Computed values

With r²SCAN+rVV10, we obtain for C₃₂H₃₆FeN₄ in P-1, no. 2 a magnetisation of 0.039 T.
With r²SCAN+rVV10, we obtain for BrIPd in P2₁/c, no. 14 a mean electron effective mass of 0.75 electron masses.
Calculations on C₁₂H₁₀BrCuN₆ in P-1, no. 2 with r²SCAN+rVV10 shifted to the HSE06 gap yield a refractive index at long wavelengths of 1.93, an electronic permittivity of 3.71, a refractive index at 589 nm of 2.05, a birefringence at long wavelengths of 0.434, a birefringence at 589 nm of 0.553 and an onset of direct absorption at 1 per μm of 2.52 eV.
With r²SCAN, we obtain for Ca₃Ga₇Pd₄ in C2/m, no. 12 a states at the Fermi level of 0.34 per eV per atom.
Calculations on wurtzite HgSe in P63mc with r²SCAN+rVV10 yield a states at the Fermi level of 0.007 per eV per atom.
With HSE06, we obtain for Na3Au(S2O3)2·2H2O in P21/c a computed band gap of 4.58 eV.
Calculations on Ba₂Cu₂S₃ in C2/m, no. 12 with r²SCAN+rVV10 shifted to the HSE06 gap yield a computed onset above band gap of 0.58 eV, an onset of direct absorption at 10 per μm of 2.67 eV, a direct absorption at 589 nm of 1.2 per μm and an efficiency of an ideal solar cell 0.5 μm thick by direct absorption of 14.3 %.
With r²SCAN, we obtain for Ni₃Sc₃Zn₈ in Immm, no. 71 a colour CIELAB (L*) of 83, a colour CIELAB (a*) of 0.00, a colour CIELAB (b*) of 8 and a colour CIELAB (C*) of 8.
Calculations on CuFe₄Ti in F-43m, no. 216 with r²SCAN + SOC yield an orbital moments (spins along a, Ti) of -0.025 μB, an orbital moments (spins along a, Fe) of 0.037 μB and an orbital moments (spins along a, Cu) of 0.015 μB.
With r²SCAN+U, we obtain for CuNa₂O₆Pd₂ in C2/m, no. 12 a quadrupole coupling size (Cu) of 115 MHz and a highest NQR line (Cu) of 57.7 MHz.
Calculations on CaNiO₈Se₂ in R-3, no. 148 with r²SCAN+U yield a volume of 12.0 Å³ per atom.
Calculations on Sc2MgPd4Al in P4/mmm with r²SCAN yield a reflectance (450 nm) of 34 %, a reflectance (550 nm) of 42 %, a reflectance (633 nm) of 49 % and a reflectance (650 nm) of 53 %.